Computed values

optB88-vdW//r2SCAN+rVV10 gives the reaction GaMe3 → GaMe2* + Me* (GaMe3 = trimethylgallium) on amorphous HfO2 with 6.7 OH per nm² (1.19 nm² cell) (remark: r2SCAN+rVV10 missed its lab check on barriers; one patch of a glass that a learned potential made) an activation barrier (from the adsorbed state) of 0.72 eV and a transition-state energy (relative to the separated reactants) of -0.32 eV.

RPBE//r2SCAN+rVV10 gives the reaction AsH3(g) → AsH2* + H* (dissociative adsorption) at neighbouring atoms of two dimers in one row (bare Ge and bare Ge) on clean germanium (001) surface with a 2×1 reconstruction (2.56 nm² surface cell) (remark: r2SCAN+rVV10 missed its lab check on barriers) an activation barrier (from the adsorbed state) of 0.47 eV, a transition-state energy (relative to the separated reactants) of 0.28 eV and a reverse barrier of 1.07 eV.